| Formula | Space group | System | Method | Remark | Mode-averaged phonon-defect scattering rate at ν = 0.5 THz [ns⁻¹] | Mode-averaged phonon-defect scattering rate at ν = 1 THz [ns⁻¹] | Mode-averaged phonon-defect scattering rate at ν = 1.5 THz [ns⁻¹] | Mode-averaged phonon-defect scattering rate at ν = 2 THz [ns⁻¹] | Mode-averaged phonon-defect scattering rate at ν = 3 THz [ns⁻¹] | Mode-averaged phonon-defect scattering rate at ν = 4 THz [ns⁻¹] |
|---|---|---|---|---|---|---|---|---|---|---|
| GaInZnO₄ | R3m | cerium substitutional on zinc, modeled as ordered, q = +2 defects at 1E20/cm³, no phonon scattering by electrons or holes | PBEsol (partly with r²SCAN force constants) + T-matrix and Boltzmann transport | the same calculation in r2SCAN missed its lab check on dopants that give free carriers; the defect's scattering is probably a little low; the real, disordered material conducts heat much less well | 0.28 | 8.0 | 150 | 160 | 75 | 62 |